α-cristobalite SiO2(101) with 4.9 single silanols per nm², surface O atom (bonded to H and Si, and to Zn of the adsorbate; 0.1 Å below the adsorbate-free surface's top heavy atom) beside the adsorbed product of the step Zn-O-H* + Hf(NMe2)4 → Zn-O-Hf(NMe2)3* + HNMe2 (earlier: ZnMe2 binds at O-H and loses Me as CH4, then H2O replaces the grafted group's Me with OH, releasing CH4), coverage 0.61 per nm²
functional: r2SCAN ΔSCF on r2SCAN+rVV10 geometries
remark: its lab check passed, but had no case like this; the product may have lower forms
oxygen 1s ionisation energy referred to the adsorbate-free surface's vacuum level after calibration against a single measured line: 539.21 eV
XPS chemical shift of O 1s from the substrate component: 1.24 eV
initial-state contribution to the substrate-referenced oxygen 1s binding-energy shift: 1.19 eV
relaxation contribution to the O 1s chemical shift with respect to the substrate peak: 0.05 eV